We ran r2SCAN on Sn2MgLa2 in P4/mbm, tetragonal and found that its volume is 30.4 Å³/atom.
When ordered Ge0.5Si0.5Sb0.5P1.5 in Pnma, orthorhombic (temperature: 300, bands: hse06, carriers: holes, doping: 19) is calculated with AMSET without the carriers' screening of phonons (r²SCAN's bands fitted to HSE06's, with spin-orbit coupling), the rate at which polar phonons scatter holes in the pure crystal at 300 K is 8.5 per ps and the Seebeck coefficient with 10¹⁹ holes per cm³ at 300 K by AMSET is 367 μV/K.
When YP12I3 in P-1, triclinic is calculated with HSE06, the calculated least direct gap is 0.86 eV and the calculated band gap with spin-orbit coupling is 0.86 eV.
When NaZnN in P63/mmc is calculated with rev-vdW-DF2, the volume is 13.8 Å³/atom.